Compound, Space group, Theory, Volume [Å³ per atom]
ordered Si0.5Sn0.5, I-4m2, WC, 22